Calculated properties

DFT-HSE06 predicts that a vanadium atom occupying an Au lattice site in A15 Ta3Au (12.5% V doping) has a density of states within about 0.4 eV of the Fermi level of 0.773 states/eV per atom.